Calculated properties

bare Al(111), band of the antisymmetric Al-N stretch of N bonded to two Al and two C (mixed with the skeletal bend at N bonded to two Al and two C; one mode per cell) at the reacting site before the step SiMe3* → SiMe2* + Me* (earlier: SiMe3(NMe2) dissociates at its bond to NMe2), 1.1 nm² cell by DFT-PBEsol → average interatomic distance in the bonds that stretch 2.047 angstrom
hydroxylated (101) face of α-cristobalite SiO2 with 4.9 OH nm⁻² present as single silanols, band of the O-H stretch of weakly hydrogen-bonded OH bonded to Si (one mode per cell) at the reacting site before the step O-SiMe3* + SiH2(NEt2)2 → O-SiH2(NEt2)* + SiMe3(NEt2) (earlier: SiMe3(NMe2) binds at O-H and loses NMe2 as HNMe2), simulation cell of 1.6 nm² by DFT-PBEsol → average interatomic distance in the bonds that stretch 0.985 angstrom
ZrO2(001) (monoclinic, hydroxylated, 7.5 bridging OH/nm²), band of the O-H stretch of OH bonded to two Zr (4 modes per cell), simulation cell of 1.1 nm² by HSE06-D3(BJ) → average interatomic distance in the bonds that stretch 0.957 angstrom
bare anatase TiO2(101), band of the Mo-O stretch of O bonded to Mo (one mode per cell) at the reacting site after the step MoO2Cl2 → MoO2Cl* + Cl*, 1.2 nm² cell by rev-vdW-DF2 (remark: the product may have lower forms) → average interatomic distance in the bonds that stretch 1.680 angstrom